Simulation summary

| compound | symmetry | method | remark | result |
|---|---|---|---|---|
| cubic AlIr2Mg3 | Fd-3m, #227 | r2SCAN | metallic, and in good metals electrons carry most of the heat | bulk-to-shear modulus ratio 1.75; longitudinal acoustic velocity 5.04 km s⁻¹; transverse sound velocity 2.87 km s⁻¹; mean sound speed 3.19 km s⁻¹; ΘD 371 K; minimum lattice thermal conductivity 0.92 W/m·K |
| monoclinic Pb2Tl2Te3 | C2/m, #12 | r²SCAN+rVV10 | - | 6s orbital population per Tl atom (occupied states) 1.8; VBM-referenced center of mass of the occupied Tl 6s partial DOS -5.11 eV; 6p orbital population per Tl atom (occupied states) 1.3; 6s orbital population per Pb atom (occupied states) 1.9; VBM-referenced center of mass of the occupied Pb 6s partial DOS -7.75 eV; 6p orbital population per Pb atom (occupied states) 1.8 |
| BaInAs | Pnma | r²SCAN+rVV10 | - | orbital-resolved DOS at EF for Ba 5d (eV⁻¹ per Ba atom) 0.063; orbital-resolved DOS at EF for In 5s (eV⁻¹ per In atom) 0.024; orbital-resolved DOS at EF for In 5p (eV⁻¹ per In atom) 0.077; orbital-resolved DOS at EF for As 4s (eV⁻¹ per As atom) 0.010; orbital-resolved DOS at EF for As 4p (eV⁻¹ per As atom) 0.043 |
| MnCo2GaN | P4/mmm | r2SCAN | - | absorptive part ε2 of the interband dielectric function averaged from 800 to 2500 nm 27 |
| orthorhombic Ga4RhHf | Cmcm, #63 | r2SCAN | - | total DOS at the Fermi energy calculated with SOC 0.28 per eV per atom |
| triclinic In3NbCs7As5 | P-1, #2 | r²SCAN+rVV10 | - | electron effective mass for density of states calculations 2.5 m0; Nc at 300 K 1e+20 per cm³; energy separation between the two lowest conduction bands 0.05 eV; effective mass of holes 3.2 m0; m*_DOS,h 3.1 m0; effective density of states for holes at T = 300 K 1.3e+20 per cm³ |
| orthorhombic AlIn2Pd8 | Immm, #71 | r2SCAN | - | mean net atomic charge of Pd from Bader analysis -0.44 e; mean net atomic charge of In from Bader analysis 0.80 e; mean net atomic charge of Al from Bader analysis 1.92 e |
| cubic MnK2RbH6 | Fm-3m, #225 | r2SCAN | - | formation energy relative to the convex hull 35 meV atom⁻¹; crystal binding energy relative to isolated atoms 2.17 eV per atom; crystallographic density Dx 2.41 g/cm^3 |
| monoclinic V2CrSe2S4 | Pc, #7 | HSE06 | - | calculated band gap Eg 0.15 eV |
| RhBrCl2 | C2/m | r²SCAN+rVV10 shifted to the HSE06 gap | - | n∞ 2.35; ε_inf 5.51; refractive index at a wavelength of 589 nm 2.52; optical anisotropy Δn in the long-wavelength limit 0.219; double refraction for 589 nm light 0.280; reciprocal dispersive power 8.6 |
| LaNbSn3 | P63/mmc | r2SCAN | - | mean Bader atomic volume of lanthanum 24.4 Å3; mean Bader atomic volume of niobium 18.0 Å3; mean Bader atomic volume of tin 29.2 Å3 |
| tetragonal ordered HfTa0.5Nb2.5 | I4/mmm, #139 | r2SCAN | - | reflectance trough wavelength 520 nm; dip reflectance 44 % |
| CrPt3Cu2 | Cmmm | r2SCAN | - | mean net atomic charge of Cr from Bader analysis 1.11 e; mean net atomic charge of Pt from Bader analysis -0.60 e; mean net atomic charge of Cu from Bader analysis 0.35 e |
| monoclinic PdCa2Sb2 | C2/m, #12 | r²SCAN+rVV10 | - | imaginary part of the interband dielectric function at 3 eV 11; imaginary part of the interband dielectric function at 5 eV 6.9 |
| monoclinic CsO8 | C2/m, #12 | r2SCAN | - | electronic density of states at the Fermi level N(EF) 0.46 per eV per atom |
| tetragonal TaInMg2N4 | I-42m, #121 | r2SCAN | - | m* of holes parallel to the (001) plane 1.3 m0; c-axis hole mass mh,c 39 m0 |